bixbyite scandia, interstitial W
functional: DD-RSH-CAM
shortest W–O separation, defect charge 0: 2.18 Å

MgZnO2 (space group Pmc21), W on Mg's site, an ordered alloy
functional: HSE06
shortest W–O separation, defect charge +1: 1.93 Å
W dopant offset from the lattice site at q = +1: 0.36 Å

monoclinic HfO2 (space group P21/c), W on Hf's site
functional: r²SCAN
shortest W–O separation, defect charge -3: 2.04 Å
W dopant offset from the lattice site at q = -3: 0.63 Å
shortest W–O separation, defect charge -4: 2.11 Å
W dopant offset from the lattice site at q = -4: 0.65 Å